Calculated properties

Calculations on Th$_2$Zn$_2$In [No. 65] with r²SCAN yield a CIE L* of 86, a color coordinate a* of -1, a b* value of 1 and a chroma (C*$_{ab}$) of 1. Calculations on Sc$_4$SeS$_4$ [No. 12] with r²SCAN yield a CIE L* of 41, a color coordinate a* of 5, a b* value of -18 and a chroma (C*$_{ab}$) of 19. With r²SCAN, we obtain for Th2C3 [I-43d] a CIE L* of 74, a color coordinate a* of -2, a b* value of -7 and a chroma (C*$_{ab}$) of 7. With r²SCAN, we obtain for Ag$_8$AuZn$_2$ [No. 12] a CIE L* of 96, a color coordinate a* of -6, a b* value of 17 and a chroma (C*$_{ab}$) of 18. With r²SCAN, we obtain for Ca2Si [P63/mmc] a CIE L* of 77, a color coordinate a* of -3, a b* value of -1 and a chroma (C*$_{ab}$) of 3. Calculations on YMnCoP$_2$ [No. 119] with r²SCAN yield a CIE L* of 73, a color coordinate a* of 1, a b* value of 7 and a chroma (C*$_{ab}$) of 7. With r²SCAN, we obtain for Ti$_3$SiN$_4$ [No. 221] a CIE L* of 85, a color coordinate a* of 3, a b* value of 21 and a chroma (C*$_{ab}$) of 21. Calculations on ScTaAl [No. 129] with r²SCAN yield a CIE L* of 79, a color coordinate a* of -1, a b* value of 10 and a chroma (C*$_{ab}$) of 10. With r²SCAN, we obtain for MgAu$_8$ [No. 139] a CIE L* of 85, a color coordinate a* of 10, a b* value of 24 and a chroma (C*$_{ab}$) of 26. Calculations on YMoN$_2$ [No. 62] with r²SCAN yield a CIE L* of 67, a color coordinate a* of 0.00, a b* value of -3 and a chroma (C*$_{ab}$) of 3. Calculations on La2Pt2Te [I4/mmm] with r2SCAN+rVV10 yield a CIE L* of 72, a color coordinate a* of 2, a b* value of 7 and a chroma (C*$_{ab}$) of 7. With r²SCAN, we obtain for BaIn [No. 51] a CIE L* of 79, a color coordinate a* of -2, a b* value of -2 and a chroma (C*$_{ab}$) of 3. Calculations on Ba$_2$CuAuSb$_2$ [No. 187] with r2SCAN+rVV10 yield a CIE L* of 75, a color coordinate a* of -2, a b* value of 13 and a chroma (C*$_{ab}$) of 13. With r²SCAN, we obtain for HfZr$_2$Sn$_4$Sb$_2$ [No. 5] a CIE L* of 82, a color coordinate a* of -2, a b* value of 2 and a chroma (C*$_{ab}$) of 3. Calculations on Bi$_3$O$_3$S [No. 148] with r²SCAN yield a CIE L* of 53, a color coordinate a* of -5, a b* value of -8 and a chroma (C*$_{ab}$) of 9. With r²SCAN, we obtain for CaNi6Al12 [R-3m] a CIE L* of 82, a color coordinate a* of -1, a b* value of 3 and a chroma (C*$_{ab}$) of 3.